Computed values

r2SCAN predicts that the point defect F_i in non-crystalline SiN1.333 (avg. over sites, E_F = 0 at the VBM, F2 molecule reference) (remark: the same calculation in HSE06 failed its lab check in oxides; a learned potential made the glass) has a formation energy for q = 0 of -1.63 eV and a formation energy for q = -1 of -1.53 eV.
r2SCAN predicts that amorphous Si15Sb9Te76 (remark: a learned potential made the glass) has a DC dielectric constant of 21.035.
r2SCAN gives amorphous Ta34La30Ti27Si9 oxide (remark: a learned potential made the glass) a DC dielectric constant of 20.401.
r2SCAN gives non-crystalline GeSbTeSe (atomic ratio Ge:Sb:Te:Se = 49:7:22:22) (remark: a learned potential made the glass) a DC dielectric constant of 23.840.
r2SCAN gives a-CoFeB (atomic ratio Co:Fe:B = 66:22:12) (remark: a learned potential made the glass; this method failed its lab check) a κ_ph at 300 K of 0.97 W m⁻¹ K⁻¹.
r2SCAN+rVV10 gives non-crystalline Si19.9Ti5.9P4.6Zr2.3O67.4 (remark: a learned potential made the glass; this method failed its lab check; its conductivities tend to be low) a κ_AF at 300 K of 0.802 W m⁻¹ K⁻¹ and a thermal diffusivity a (T = 300 K) of 0.444 mm²/s.
r2SCAN+rVV10 predicts that non-crystalline In$_{0.59}$Ga$_{0.22}$Al$_{0.19}$O$_{1.5}$ (remark: a learned potential made the glass; this method failed its lab check; its conductivities tend to be low) has a κ_AF(100 K) of 0.420 W m⁻¹ K⁻¹, a κ_AF(150 K) of 0.552 W m⁻¹ K⁻¹, a κ_AF(200 K) of 0.643 W m⁻¹ K⁻¹, a κ_AF(250 K) of 0.707 W m⁻¹ K⁻¹, a κ_AF(400 K) of 0.807 W m⁻¹ K⁻¹ and a κ_AF(500 K) of 0.837 W m⁻¹ K⁻¹.
r2SCAN gives amorphous Fe59P23Si18 (remark: a learned potential made the glass) a harmonic c_V at 500 K of 0.526 kJ/(kg K) and a harmonic c_V at 600 K of 0.534 kJ/(kg K).
r2SCAN+rVV10 gives non-crystalline Zr16.8Al11.1Hf3.9Y3.9O64.2 (remark: a learned potential made the glass; this method failed its lab check; its conductivities tend to be low) a κ_AF at 300 K of 0.976 W m⁻¹ K⁻¹ and a thermal diffusivity a (T = 300 K) of 0.390 mm²/s.
r2SCAN+rVV10 gives non-crystalline GeSiTeS (atomic ratio Ge:Si:Te:S = 31:9:43:17) (remark: a learned potential made the glass; this method failed its lab check; its conductivities tend to be low) a κ_AF(600 K) of 0.141 W m⁻¹ K⁻¹.
r2SCAN with HSE06's shift gives amorphous Si36Al28Sr20B16 oxide (remark: a learned potential made the glass) a theoretical optical band gap (Tauc) of 6.445 eV and a n (λ = 633 nm) of 1.569.
r2SCAN with HSE06's shift predicts that non-crystalline Al28Zr8.2Sr2.7O61.1 (remark: a learned potential made the glass) has a theoretical optical band gap (Tauc) of 5.684 eV and a n (λ = 633 nm) of 1.798.